Calculated properties

When the HCHO* → CH2* + O* step on the (111) facet of Ir precovered with 1.9 hfac per nm² (1.61 nm² cell, hfac: hexafluoroacetylacetonate) is calculated with harmonic transition-state theory on optB88-vdW//rev-vdW-DF2 (remark: the same calculation in rev-vdW-DF2 missed its lab check on clean surfaces' barriers), the log₁₀ of the forward rate constant k_f (s⁻¹) at 200 °C is 1.4, the log₁₀ of the forward rate constant k_f (s⁻¹) at 300 °C is 3.5, the log₁₀ of the forward rate constant k_f (s⁻¹) at 400 °C is 5.1 and the lg(k_rev/s⁻¹) at 300 °C, site-normalised, unit coverages is 2.3.
We ran PBEsol ΔSCF on r2SCAN geometries on a nearest-neighbor Si_Hf–H_i pair in hafnon (hafnium orthosilicate) (charge -1, atom: O with 2 Si at 1.66 to 1.67 Å and 1 Hf at 2.30 Å, 1.7 Å from the defect) (remark: such values missed their lab check) and found that its O 1s BE shift vs. pristine crystal is 1.15 eV.
When a Cl atom (bonded to Hf of the surface) of intact adsorbed SOCl2 on hydroxyl-covered monoclinic HfO2(-111) with OH densities of 2.3 nm⁻² (terminal) and 2.3 nm⁻² (bridging) (0.76 nm⁻² coverage) is calculated with r2SCAN ΔSCF on r2SCAN+rVV10 geometries (remark: its lab check passed, but had no case like this; partly dissociated, with a bond stretched by over 18%; at best metastable, as a reacted form is lower), the E_B(Cl 2p3/2) (adsorbate-free surface E_vac = 0, calibrated to one experimental line) is 203.16 eV.
We ran r2SCAN+rVV10 on the band of the symmetric Rh-Si stretch of Si bonded to three Rh (one mode per cell) at the reacting site after the step SiH3* → SiH2* + H* (earlier: SiH4 dissociates at its bond to H) on clean (111) surface of rhodium (1.0 nm² per periodic cell) (remark: not checked against measurements; two H had left the Si atom beforehand, which the equation doesn't show; the product may have lower forms) and found that its surface-normal component of the infrared intensity per cell is 0.2 km/mol.